Calculated properties

## Sb2Se3 (C2/m), interstitial H, in the growth that favours it most
r²SCAN+rVV10 with HSE06 band edges results
formation energy with Fermi level at valence band top (charge +1): 0.85 eV
formation energy with Fermi level at valence band top (charge -1): 1.96 eV